First-principles data

GaNiMo (P6̄2m, hexagonal), lattice parameters set to TaNiGa values | DFT (PBEsol) | D(E) averaged from about 0.2 eV below to about 0.2 eV above E_F: 1.254 states/eV per atom
Ag2ZnAsS4 (I-42m), on the lattice of Cu2ZnAsS4 | WC | D(E) averaged from about 0.2 eV below to about 0.2 eV above E_F: 0.270 states/eV per atom
PdV₄ (I4/mmm, tetragonal) | optB86b-vdW | D(E) averaged from about 0.2 eV below to about 0.2 eV above E_F: 1.298 states/eV per atom
In₂NAs (P3m1, trigonal), -1.5% (101̄0) biaxial strain | DFT (r2SCAN) (remark: doubtful) | room-temperature resistivity: 68.4 micro-ohm cm
B₄AsP₃ (P4̄3m, cubic) | hybrid DFT (HSE06) | calculated band gap: 1.92 eV
Ba5SrTe2Se4 (C2/m) | DFT (r2SCAN) (remark: without LO-TO splitting) | highest optical phonon frequency at Γ: 152 1/cm
MnCr₂ (Cmcm, orthorhombic) | CHGNet 0.3.0 (machine-learned potential) | lowest Γ-point phonon frequency excluding acoustic modes (imaginary reported as negative): -25.54 1/cm
NiNbTi₂ (Cmmm, orthorhombic) | MACE-MPA-0 (machine-learned potential) | V/N: 15.6 Å³ per atom